DFT results

When Cs2O [Fm-3m, no. 225] is calculated with r²SCAN, the magnetic moment is 0.0 Bohr magnetons per atom.